DFT results

Compound & Symmetry & Method & Volume [Å³/atom] \\
\hline
hexagonal Nb$_6$FeBi$_2$ & P$\bar{6}$2m & r²SCAN & 18.9 \\